Simulation summary

When Pt2NiPdSi2 (P-4m2) is calculated with PET-OMat-S (machine-learned potential), the highest zone-centre vibration of the computed cell is 451.0 cm⁻¹ and the energy of mixing from PtNiSi and PtPdSi in the P4/nmm structure is 16.13 meV/atom.
When ordered In0.5Al0.5P0.5Sb0.5 (Pm) is calculated with HSE06 hybrid DFT, the highest zone-centre vibration of the computed cell is 386.6 cm⁻¹.